Hf0.5Zr0.5O2 (polar orthorhombic Pca2₁) doped with La on 6.25% of the cation sublattice and charge-balanced by vacancies on 1.56% of O sites ((001) thin film under -2% epitaxial strain, equal biaxial, one Hf15Zr15La2O63 SQS supercell, single-domain, Cartesian 1 along the longest lattice vector of the polar cell, 3 along +P with fluorite as the zero of polarization) was studied in LDA (remark: not checked against measurements), where its second-order elastic constant C11 equals 425 GPa, its second-order elastic constant C22 equals 365 GPa, its second-order elastic constant C33 equals 399 GPa, its second-order elastic constant C23 equals 147 GPa, its second-order elastic constant C13 equals 151 GPa and its second-order elastic constant C12 equals 189 GPa. Within r2SCAN, lutetium-doped wurtzite AlN (16.7% of cation sites) ((0001) growth plane, +1% biaxial strain, one quasi-random Al40Lu8N48 simulation cell, free of domain walls) (remark: not checked against measurements) is found to have a second-order elastic constant C11 of 321 GPa, a second-order elastic constant C12 of 128 GPa, a second-order elastic constant C13 of 117 GPa, a second-order elastic constant C33 of 269 GPa and a second-order elastic constant C44 of 109 GPa.